With r²SCAN+rVV10 with HSE06 band edges, we obtain for PtGe(001)/LiF(100) (remark: this method failed a lab check: a barrier's change between two metals on one substrate) an electron barrier height of 6.77 eV and a hole barrier height of 5.08 eV.
Calculations on an Y contact on Ge(110) with r²SCAN with HSE06 band edges yield an electron barrier height of 0.604 eV and a hole barrier height of 0.0487 eV.
Calculations on Au(100)/AlSb(100), coincidence cell 4 with r²SCAN+rVV10 with HSE06 band edges (remark: this method failed a lab check: a barrier's change between two metals on one substrate) yield an electron barrier height of 1.14 eV and a hole barrier height of 0.419 eV. Measurements on Au on AlSb find a Schottky barrier for electrons of 1.08 eV (n-type) and a Schottky barrier for holes of 0.55 eV (300 K, p-type).
Calculations on NiSb(10-11)/MgO(100) with r²SCAN+rVV10 with HSE06 band edges (remark: this method failed a lab check: a barrier's change between two metals on one substrate) yield an electron barrier height of 3.38 eV and a hole barrier height of 3.32 eV.
Calculations on Pt(100)/ZnTe(100) with r²SCAN+rVV10 with HSE06 band edges (remark: this method failed a lab check: a barrier's change between two metals on one substrate) yield an electron barrier height of 1.77 eV and a hole barrier height of 0.268 eV.
Calculations on a Ni(001) coating on ZrSiO4(101) with r²SCAN+rVV10 with HSE06 band edges yield an electron barrier height of 2.82 eV.
With r²SCAN+rVV10 with HSE06 band edges, we obtain for Mo2B(211)/Ge(100), coincidence cell 2 (remark: this method failed a lab check: a barrier's change between two metals on one substrate) an electron barrier height of 0.627 eV and a hole barrier height of 0.0441 eV.
With r²SCAN+rVV10 with HSE06 band edges, we obtain for Tm(10-11)/CaO(100) (remark: this method failed a lab check: a barrier's change between two metals on one substrate; 4f levels left out) an electron barrier height of 0.358 eV and a hole barrier height of 4.95 eV.
Calculations on Mo2N(100)/cubic ZnS(110) with r²SCAN+rVV10 with HSE06 band edges (remark: this method failed a lab check: a barrier's change between two metals on one substrate) yield an electron barrier height of 1.16 eV and a hole barrier height of 2.24 eV.
With r²SCAN+rVV10 with HSE06 band edges, we obtain for DyH2(110)/YAlO3(100) (remark: this method failed a lab check: a barrier's change between two metals on one substrate; 4f levels left out) an electron barrier height of 2.09 eV and a hole barrier height of 5.26 eV.
With r²SCAN with HSE06 band edges, we obtain for a Hf contact on InAlP2(001) (remark: this method failed a lab check: a barrier's change between two contacts on one III–V crystal; this method failed a lab check: a barrier's change between two nitrides or other such compounds on Si or Ge) an electron barrier height of 1.03 eV and a hole barrier height of 1.20 eV.
With r²SCAN+rVV10 with HSE06 band edges, we obtain for Fm-3m Ir(100) on I4mm BaSrTi2O6(110) [perovskite (100)] (remark: this method failed a lab check: a barrier's change between two metals on one substrate) an electron barrier height of 0.528 eV and a hole barrier height of 2.78 eV.